Calculated properties

SnGeO4 (space group Cmmm)
functional: DFT (r2SCAN)
theoretical lowest direct bandgap: 1.77 eV

Ge5P12Se5 (space group Pm)
functional: hybrid DFT (HSE06)
theoretical lowest direct bandgap: 1.07 eV

rock-salt BaPo
functional: hybrid DFT (HSE06)
theoretical lowest direct bandgap: 2.58 eV
theoretical band gap including spin-orbit coupling: 1.29 eV
density: 6.19 g/cm³
ΔE vs. competing phases: -269 meV atom⁻¹
expt.: density = 6.3 g/cm³ (halite type)

In7Sb3Te6 (space group C2)
functional: hybrid DFT (HSE06)
theoretical lowest direct bandgap: 1.00 eV
density: 5.58 g/cm³
ΔE vs. competing phases: 16 meV atom⁻¹

Te8S (space group C2)
functional: hybrid DFT (HSE06)
theoretical lowest direct bandgap: 0.89 eV

IrAsS (space group Pca21)
functional: hybrid DFT (HSE06)
theoretical lowest direct bandgap: 3.07 eV
theoretical band gap including spin-orbit coupling: 2.19 eV

Ag2B4O7 (space group I41cd)
functional: hybrid DFT (HSE06)
theoretical lowest direct bandgap: 4.27 eV
density: 4.37 g/cm³
ΔE vs. competing phases: 23 meV atom⁻¹

AlVS4 (space group I222)
functional: hybrid DFT (HSE06)
theoretical lowest direct bandgap: 1.80 eV

Cd4BeTe5 (space group I-4m2)
functional: r²SCAN+rVV10
theoretical lowest direct bandgap: 1.44 eV

AgCuAl2Te4 (space group I-4)
functional: hybrid DFT (HSE06)
theoretical lowest direct bandgap: 2.13 eV

NbVO4 (space group I41md)
functional: hybrid DFT (HSE06)
theoretical lowest direct bandgap: 2.37 eV

OF (space group C2)
functional: hybrid DFT (HSE06)
theoretical lowest direct bandgap: 4.49 eV

TiTaRu4AlSi (space group R3m)
functional: hybrid DFT (HSE06)
theoretical lowest direct bandgap: 1.20 eV
density: 10.38 g/cm³
ΔE vs. competing phases: 29 meV atom⁻¹

SrAs2Te8Se2 (space group C2221)
functional: HSEsol
theoretical lowest direct bandgap: 0.93 eV
theoretical band gap including spin-orbit coupling: 0.65 eV
density: 5.61 g/cm³
ΔE vs. competing phases: 141 meV atom⁻¹

Ag2CdGeTe4 (space group I-4)
functional: hybrid DFT (HSE06)
theoretical lowest direct bandgap: 0.82 eV

SnSeS (space group R3m)
functional: HSE06+D3
theoretical lowest direct bandgap: 1.55 eV
density: 5.39 g/cm³
ΔE vs. competing phases: 21 meV atom⁻¹

CaTiSiO5 (space group C2/c)
functional: HSE06+D3
theoretical lowest direct bandgap: 4.90 eV
density: 3.63 g/cm³
ΔE vs. competing phases: -31 meV atom⁻¹
expt.: density = 3.5 g/cm³ (titanite)

Ga2GeTe (space group Pmn21)
functional: hybrid DFT (HSE06)
theoretical lowest direct bandgap: 0.52 eV

Zr2WO6 (space group P42/nmc)
functional: r²SCAN+U
theoretical lowest direct bandgap: 2.91 eV

ScPSe4 (space group C2/m)
functional: hybrid DFT (HSE06)
theoretical lowest direct bandgap: 1.79 eV
density: 3.61 g/cm³
ΔE vs. competing phases: -13 meV atom⁻¹

ZnAlON (space group Pmc21)
functional: r²SCANh
theoretical lowest direct bandgap: 3.73 eV
density: 4.64 g/cm³
ΔE vs. competing phases: -10 meV atom⁻¹

Cu3O (space group P42/nnm)
functional: hybrid DFT (HSE06)
theoretical lowest direct bandgap: 1.38 eV

SrGaP (space group Pnma)
functional: hybrid DFT (HSE06)
theoretical lowest direct bandgap: 0.94 eV

BeAlB3O7 (space group P-43m)
functional: hybrid DFT (HSE06)
theoretical lowest direct bandgap: 9.30 eV

LuScAl2O6 (space group Pmn21)
functional: hybrid DFT (HSE06)
theoretical lowest direct bandgap: 6.95 eV

Na3Al2V3O12 (space group Ia-3d)
functional: hybrid DFT (HSE06)
theoretical lowest direct bandgap: 4.93 eV

AlVO4 (space group Cmcm)
functional: hybrid DFT (HSE06)
theoretical lowest direct bandgap: 4.75 eV

Zn8Si18O41(BO3)2 (space group C2)
functional: hybrid DFT (HSE06)
theoretical lowest direct bandgap: 5.86 eV

MgHf(BO3)2 (space group R-3)
functional: hybrid DFT (HSE06)
theoretical lowest direct bandgap: 6.95 eV

LuCdF5 (space group C2/c)
functional: PBE0
theoretical lowest direct bandgap: 7.41 eV
density: 5.53 g/cm³
ΔE vs. competing phases: 46 meV atom⁻¹

cubic Mg3P2
functional: DFT (r2SCAN)
theoretical lowest direct bandgap: 1.97 eV
expt.: band gap = 1.6 eV (approximate value)

LiZr2Rh2CuPbSn (space group R3m)
functional: hybrid DFT (HSE06)
theoretical lowest direct bandgap: 0.83 eV